First-principles data

monoclinic zirconia, carbon atom occupying an oxygen lattice site complexed with a carbon atom occupying an oxygen lattice site (C_O–C_O), charge +1, spin 1/2, on the O site with 3 Zr at a mean 2.09 Å and the O site with 3 Zr at a mean 2.09 Å, about C1 symmetry, nucleus: Zr with 6 O at 2.06 to 2.22 Å and 1 C at 2.38 Å, 2.38 Å from the atom with the most spin / DD-PBE0 on HSE06 geometries (remark: hardly checked against measurements for such a metal; the orbital term is left out, and may be large; the isotropic part lacks core polarization) / axial ⁹¹Zr hyperfine coupling b (A∥ = a + 2b): -2.65 MHz